1. lanthanum scandium indium nitride La2Sc2InN5 (No. 160): GGA-PBEsol lowest optical phonon frequency at Γ (imaginary shown as negative) -97.10 cm-1
2. intermetallic MgCoGa (No. 107): HISS (remark: doubtful) lowest optical phonon frequency at Γ (imaginary shown as negative) 176.6 cm-1
3. CH4 (No. 15): HSE06+D3 lowest optical phonon frequency at Γ (imaginary shown as negative) 48.52 cm-1
4. MgHgS2 (R-3m): PET-OMAD-S+D3(BJ) (machine-learned potential) lowest optical phonon frequency at Γ (imaginary shown as negative) 101.4 cm-1
5. ordered Hg0.8Cd0.2Se0.4Te0.6 (No. 44): GGA-PBEsol lowest optical phonon frequency at Γ (imaginary shown as negative) 16.09 cm-1
6. Pb3SrNb2O9 (P-3m1): r²SCAN lowest optical phonon frequency at Γ (imaginary shown as negative) -137.3 cm-1
7. yttrium rhodium platinum boride YRh2PtB (No. 123): GGA-PBEsol lowest optical phonon frequency at Γ (imaginary shown as negative) 82.22 cm-1
8. calcium scandium copper germanide CaScCu2Ge2 (No. 164): LDA lowest optical phonon frequency at Γ (imaginary shown as negative) 51.94 cm-1
9. strontium hafnium oxide SrHfO3 (No. 63), biaxially strained by +1.5% in the (001) plane: r²SCAN lowest optical phonon frequency at Γ (imaginary shown as negative) 46.51 cm-1, ⟨ε∞⟩ 4.025, long-wavelength index of refraction (isotropic average) 2.006
10. intermetallic Pt2AuMg3 (No. 123), at p = 3 GPa: r²SCAN lowest optical phonon frequency at Γ (imaginary shown as negative) 65.08 cm-1
11. ScHgZnAl (F-43m), on the lattice of ScAgZnAl: r²SCAN lowest optical phonon frequency at Γ (imaginary shown as negative) 122.8 cm-1
12. Ti3Ta2NbV3Ru3 (No. 35): r²SCAN lowest optical phonon frequency at Γ (imaginary shown as negative) 118.8 cm-1
13. A15 Mo3Sn (No. 223), biaxially strained by +0.8% in the (110) plane: GGA-PBEsol lowest optical phonon frequency at Γ (imaginary shown as negative) 101.5 cm-1
14. intermetallic Sr4ZnIn (No. 123), ε_[001] = -1.2%, uniaxial: GGA-PBEsol lowest optical phonon frequency at Γ (imaginary shown as negative) 36.47 cm-1
15. Ti2BN (Cmcm), +2.25% shear strain between [100] and [010]: r²SCAN lowest optical phonon frequency at Γ (imaginary shown as negative) 181.4 cm-1
16. Ga3AlP3Sb (R3m): GFN1-xTB (tight binding) lowest optical phonon frequency at Γ (imaginary shown as negative) 26.49 cm-1